{"formula": "OH adsorbed on Mo(110), with half a layer of O in threefold hollows (2×1)", "case": "coverage 0.89 per nm², intact", "xc": "rev-vdW-DF2", "minimum O-Mo distance between adsorbate O and surface Mo [angstrom]": 2.10}